Calculations on AlCl3* → AlCl2* + Cl* on F-precovered, Al-terminated RuAl(100) (13.0 F/nm²) (A = 1.07 nm²) with harmonic transition-state theory on r2SCAN+rVV10//rev-vdW-DF2 (remark: the same calculation in rev-vdW-DF2 missed its lab check on clean surfaces' barriers; the surface itself rearranges; the layer rearranges into a higher form than its reference, and a lower one may exist; the barrier may be too high, as the path starts above the reactants' lowest state; the saddle has no imaginary mode on a rigid slab; may be too fast, as any rise to the separated fragments isn't counted) yield a decadic logarithm of the forward rate coefficient in s⁻¹ at 200 °C of 9.5, a decadic logarithm of the forward rate coefficient in s⁻¹ at 300 °C of 9.9 and a decadic logarithm of the forward rate coefficient in s⁻¹ at 400 °C of 10.2.

Calculations on the reaction MoH2(EtCp)2* → MoH(EtCp)2* + H* on Mo(110) with harmonic transition-state theory on RPBE//rev-vdW-DF2 (remark: an adsorbate's ring lies on the surface, and has nearly left its metal; it probably has a faster way to split) yield a decadic logarithm of the forward rate coefficient in s⁻¹ at 200 °C of 11.4, a decadic logarithm of the forward rate coefficient in s⁻¹ at 300 °C of 11.8, a decadic logarithm of the forward rate coefficient in s⁻¹ at 400 °C of 12.0 and a log10 of the backward rate constant in site⁻¹ s⁻¹ at 300 °C and unit coverages of 11.8.